Calculated properties

Within HSE06, Ge on Hf's site in HfZrO4 (space group Pc) (an ordered alloy, in its lowest form at each charge) (remark: not checked against measurements) is found to have a defect relaxation volume for q = 0 of -1.0 Å3, a slope of the defect formation energy versus biaxial strain in the (001) plane (tensile positive) for charge state 0 of -6 meV/% and a strain derivative of the defect formation energy under uniaxial tension along [100], charge state 0 of -57 meV/%. Se on Si's site in diamond cubic Si (space group Fd-3m) (in its lowest form at each charge) was studied in HSE06, where its relaxation volume (charge state +1, electron reservoir at the VBM) equals 5.2 Å3, its V_rel (q = +1, EF = CBM) equals 2.3 Å3, its sensitivity of the defect formation energy to biaxial tensile strain in the (001) plane, charge state +1, electron chemical potential at the VBM equals -40 meV/% and its strain sensitivity of the charged-state formation energy at the VBM, q = +1, uniaxial tensile stress along [110], signed per unit tensile strain equals -19 meV/%. Sb substituting for Ag at the (111) coherent twin boundary in Ag (space group Fm-3m, No. 225) was studied in r²SCAN (VASP), where its relaxation volume far from the fault equals 2.7 Å3. Within HSE06, the Au_i defect in 4H-SiC (space group P63mc, No. 186) (in the lowest form on its migration path) (remark: a rival form or path lies close; not checked against measurements) is found to have a relaxation volume (charge state -1, electron reservoir at the VBM) of 21.0 Å3 and a V_rel (q = -1, EF = CBM) of 20.6 Å3.